DFT results

Sr16Sn7WO32 (strontium tin tungsten oxide) [P2/m], (010) slab | DFT-r2SCAN | surface energy: 0.92 J/m2
PbGe12Si11O48 [C2], (111) surface | DFT-r2SCAN | surface energy: 1.20 J/m2
Ni(BF4)F [I-4], (314) slab | r2SCAN+U+rVV10 | surface energy: 0.48 J/m2
K2SbOF5 [P4nc], (100) slab | r2SCAN+rVV10 | surface energy: 0.22 J/m2
Mg4CdTe5 (magnesium cadmium telluride) [I-4], (130) slab | r2SCAN+rVV10 | surface energy: 0.53 J/m2
Sc7Pd40Sn8Si (scandium palladium tin silicide) [I4/mmm], (110) slab | DFT-r2SCAN | surface energy: 1.48 J/m2
Co2Ge3 (cobalt germanide) [P-3m1], (10-10) slab | DFT-r2SCAN | surface energy: 0.75 J/m2
ScCo2RuB2 (scandium cobalt ruthenium boride) [Cmmm], (110) slab | DFT-r2SCAN | surface energy: 2.41 J/m2
double perovskite Ca3TeO6, (111) slab | DFT-r2SCAN | surface energy: 1.41 J/m2
MnCo4Al5 intermetallic [P4/mmm], (105) slab | DFT-r2SCAN | surface energy: 2.19 J/m2
TiS2 (titanium sulfide) [R-3m], (0001) slab | r2SCAN+rVV10 | surface energy: 0.18 J/m2
HfBi [P4/nmm], (001) surface | optB86b-vdW | surface energy: 0.27 J/m2
La2O3 [P63mc], (0001) surface | r2SCAN+rVV10 | surface energy: 0.55 J/m2
Sr2Si3O8 [P2_1/c], (001) slab | DFT-r2SCAN | surface energy: 0.72 J/m2
LiCaLaWO6 [Pc], (10-1) slab | DFT-r2SCAN | surface energy: 0.93 J/m2
Ti3Ga intermetallic [I4/mmm], (112) slab | DFT-r2SCAN | surface energy: 1.90 J/m2
Sc3Rh2Au2 intermetallic [I4/mmm], (107) slab | DFT-r2SCAN | surface energy: 1.45 J/m2
La2SiC [I-42d], (100) slab | DFT-r2SCAN | surface energy: 0.85 J/m2
Al2SF4 [P4_2/n], (111) slab | DFT-r2SCAN | surface energy: 0.64 J/m2
NaRhS2 (sodium rhodium sulfide) [P-3m1], (10-12) slab | DFT-r2SCAN | surface energy: 0.71 J/m2
Zr2W3Re intermetallic [Pmma], (101) slab | DFT-r2SCAN | surface energy: 3.24 J/m2
Os3AlSi2 (osmium aluminum silicide) [P-3m1], (10-13) slab | DFT-r2SCAN | surface energy: 2.41 J/m2
KBa7Sb3Te3 [R3], (21-31) slab | r2SCAN+rVV10 (remark: may be polar) | surface energy: 0.65 J/m2
Li3Sn intermetallic [Fm-3m], (111) slab | DFT-r2SCAN | surface energy: 0.62 J/m2
TlW2O6F [C2], (001) slab | r2SCAN+rVV10 | surface energy: 0.25 J/m2
Ag8PbMg16CdGa6S32 [P1], (01-1) slab | DFT-r2SCAN (remark: may be polar) | surface energy: 0.59 J/m2
BeGa2SiAs4 [I-4], (110) slab | DFT-r2SCAN | surface energy: 1.08 J/m2
TiNiZn2 [F-43m], (210) surface, no spin | DFT-r2SCAN | surface energy: 1.94 J/m2
Zn4In3GaAs4Te4 [P1], (21-1) slab | r2SCAN+rVV10 | surface energy: 0.59 J/m2
HfSb2 (hafnium antimonide) [C2/m], (001) slab | r2SCAN+rVV10 | surface energy: 0.46 J/m2
CuPN2 [I-42d], (102) slab | r2SCAN+rVV10 | surface energy: 1.93 J/m2
Hf6Pt8C3 (hafnium platinum carbide) [P-3], (0001) slab | DFT-r2SCAN | surface energy: 0.82 J/m2